DyNiSb2 (P4/nmm) by DFT (r2SCAN) (remark: 4f moments left out) => total magnetic moment per atom 0.00 μB/atom
Bi1 O3 Sm1 (R-3, #148) by hybrid DFT (HSE06) (remark: 4f levels left out) => calculated minimum vertical gap between the valence and conduction bands 4.20 eV, calculated energy gap including spin-orbit interaction 4.00 eV
Hf2 O6 Pb1 Sr1 (Pmn2_1, #31) by DD-RSH-CAM with spin-orbit coupling => calculated electronic band gap 4.91 eV
Hf2TlC (R-3m) by DFT (r2SCAN) => phonon-limited electrical resistivity at 300 K in the lowest-resistivity direction 8.84 μΩ cm, ratio of the largest to the smallest principal resistivity 4.13, phonon contribution to the resistivity at 77 K (Ziman formula, r2SCAN meta-GGA) 1.95 μΩ cm, phonon-limited temperature coefficient of resistivity α (r2SCAN, 300 K) 0.385 % per K, Drude mean free time of electrons at 300 K from the r2SCAN functional 20.3 fs, ħω_p (r²SCAN) 4.51 eV
Cd1 Hg1 Te2 (P3m1, #156) by hybrid DFT (HSE06) => calculated minimum vertical gap between the valence and conduction bands 0.55 eV, calculated energy gap including spin-orbit interaction 0.26 eV
Y3N2Cl (P63/mmc) by DFT (r2SCAN) => mean atomic volume 17.0 Å^3/atom
Ag2 As1 S3 (Cm, #8) by HISS => calculated E_g (HISS) 2.27 eV, calculated E_g^dir − E_g (HISS) 0.08 eV
Al1 As1 Si1 (P3m1, #156), temperature: 300 by hybrid DFT (HSE06) => highest principal lattice thermal conductivity at 300 K from the Peierls–Boltzmann equation with the HSE06 hybrid functional 69.71 W/(m·K), mean phonon thermal conductivity κ_ph at 300 K for isotopically pure material (Boltzmann transport, HSE06) 63.67 W/(m·K), Γ_4ph/Γ_total of heat-carrying modes (300 K, BTE, HSE06) 8.6 %, thermal-conductivity-weighted median phonon mean free path at 300 K from HSE06 BTE calculations 402.7 nm, lattice thermal conductivity κ_a at 300 K (Boltzmann transport, HSE06 hybrid functional) 69.71 W/(m·K), HSE06 phonon thermal conductivity in the b direction at 300 K from Boltzmann transport theory 69.71 W/(m·K)